DFT results

| Compound | Space group | Case | Functional | Result |
|---|---|---|---|---|
| rubidium zinc chloride (Rb2ZnCl4) | I4/mmm | - | GGA-PBEsol | lowest q = 0 optical phonon frequency ν_opt (minus sign if imaginary) 54.50 cm-1; average high-frequency dielectric constant 2.999; polarization-averaged long-wavelength refractive index 1.732; linear birefringence (e-ray index minus o-ray index) -0.052 |
| In3AlSb2As2 | R3m | - | r²SCAN | lowest q = 0 optical phonon frequency ν_opt (minus sign if imaginary) 30.11 cm-1 |
| Al2PAs | P3m1 | - | GGA-PBEsol | lowest q = 0 optical phonon frequency ν_opt (minus sign if imaginary) 82.38 cm-1; average lattice thermal conductivity at 300 K 44.74 W/m-K; in-plane (⊥ c) lattice thermal conductivity at 300 K 49.45 W/m-K; κL,c(300 K) 35.33 W/m-K; isotopically pure lattice thermal conductivity κ_pure at 300 K, averaged over x, y and z 44.74 W/m-K |
| Hf3ZrBi2P2 | P3m1 | - | PET-OMAD-S (machine-learned potential) | lowest q = 0 optical phonon frequency ν_opt (minus sign if imaginary) 69.17 cm-1 |
| Lu2SiS | R-3m | at the lattice parameters of Sc2SiS | GGA-PBEsol | lowest q = 0 optical phonon frequency ν_opt (minus sign if imaginary) 120.7 cm-1 |
| MgAgCu | P4/nmm | - | PET-MAD-S 1.6 (machine-learned potential) | lowest q = 0 optical phonon frequency ν_opt (minus sign if imaginary) 82.64 cm-1 |
| Sc3YAlN5 | I4mm | - | r²SCAN | lowest q = 0 optical phonon frequency ν_opt (minus sign if imaginary) -213.6 cm-1 |
| KTlH2Br4 | I422 | at the lattice parameters of KTlH2Cl4 | GGA-PBEsol | lowest q = 0 optical phonon frequency ν_opt (minus sign if imaginary) 13.77 cm-1; average high-frequency dielectric constant 4.359; polarization-averaged long-wavelength refractive index 2.088; linear birefringence (e-ray index minus o-ray index) -0.189 |
| Al2InGaN4 | Amm2 | - | DFT-LDA | lowest q = 0 optical phonon frequency ν_opt (minus sign if imaginary) 112.5 cm-1 |
| Zn6SeTe5 | P-4m2 | - | GGA-PBEsol | lowest q = 0 optical phonon frequency ν_opt (minus sign if imaginary) 37.79 cm-1 |
| Nb2O5 | Pmmn | - | r²SCAN+D3(BJ) | lowest q = 0 optical phonon frequency ν_opt (minus sign if imaginary) 38.46 cm-1 |
| Au2GeSSe2 | Imm2 | - | PET-MAD-S 1.6 (machine-learned potential) | lowest q = 0 optical phonon frequency ν_opt (minus sign if imaginary) 17.54 cm-1 |
| Hf2ZrTiO8 | Cmm2 | ε_biax = +2.4% in the (001) plane | GGA-PBEsol | lowest q = 0 optical phonon frequency ν_opt (minus sign if imaginary) 48.03 cm-1; average high-frequency dielectric constant 5.514; polarization-averaged long-wavelength refractive index 2.348 |
| FrLuS2 | P63/mmc | - | r²SCAN+D3(BJ) | lowest q = 0 optical phonon frequency ν_opt (minus sign if imaginary) 35.58 cm-1; average high-frequency dielectric constant 4.920; polarization-averaged long-wavelength refractive index 2.218; linear birefringence (e-ray index minus o-ray index) -0.081 |
| calcium wolframate (CaWO4) | P2/c | - | r²SCAN | lowest q = 0 optical phonon frequency ν_opt (minus sign if imaginary) 80.43 cm-1 |
| AlIn2GaO6 | P-6m2 | - | PET-OMat-S (machine-learned potential) | lowest q = 0 optical phonon frequency ν_opt (minus sign if imaginary) 86.21 cm-1; average lattice thermal conductivity at 300 K 16.08 W/m-K; in-plane (⊥ c) lattice thermal conductivity at 300 K 17.55 W/m-K; κL,c(300 K) 13.13 W/m-K; isotopically pure lattice thermal conductivity κ_pure at 300 K, averaged over x, y and z 16.14 W/m-K |